Simulation summary

α-cristobalite SiO2(101) with 2.4 OSiMe3 and 2.4 OH per nm², F atom (bonded to Si of the surface; accepting an H bond from O) of reacted SiF4 (split into CH3F3Si (with CH3 from the slab, with no bond to the surface) and F (on Si)), coverage 0.61 per nm² by r²SCAN ΔSCF on r²SCAN+rVV10 geometries (remark: its lab check passed, but had no case like this; one of several forms of this termination; other products may be lower) → core-level F 1s binding energy (from the vacuum level of the adsorbate-free surface, calibrated to one measured line) 691.66 eV